Calculated properties

Si(110), with one H on each top Si atom, etch step (*Si)(*SiH)SiI2 + HI(g) → (*Si)SiI3 + *SiH2 (HI breaking the Si-Si chain bond; once the site has reacted with 1 HI), 1.25 nm² cell; HSE06-D3(BJ)//r²SCAN+rVV10 (remark: not checked against measurements); binding energy of the reactant to the surface (negative if bound): -0.35 eV
α-cristobalite SiO2(101) with 4.9 single silanols per nm², reaction Ga-O-H* + SiMe3(NMe2) → Ga-O-SiMe3* + HNMe2 (next cycle's ligand exchange; following O-H* + GaMe3 → O-GaMe2* + CH4 and then O-GaMe2* + H2O → O-GaMe(OH)* + CH4 and then O-GaMe(OH)* + H2O → O-Ga(OH)2* + CH4; the grafted Ga is bonded to one O and one OH of the surface), 1.63 nm² cell; HSE06-D3(BJ)//r²SCAN+rVV10 (remark: not checked against measurements; includes a rearrangement of the surface; the starting surface has a lower form); initial-state adsorption energy ΔE_ads (negative if energetically favourable): -1.43 eV
(111) surface of germanium with every outermost atom terminated by a single hydrogen atom, etch step (*Ge)GeF3 + HF(g) → *GeH + GeF4(g) (HF breaking the last Ge-Ge back bond), A_cell = 1.25 nm²; HSE06-D3(BJ)//r²SCAN+rVV10 with a ωB97M-V cluster correction (remark: not checked against measurements); binding energy of the reactant to the surface (negative if bound): -0.32 eV; reaction energy ΔE_r (free reactants → free products): 0.56 eV; reaction energy before product desorption (relative to isolated reactants): 0.41 eV; desorption energy E_des of the volatile product: 0.16 eV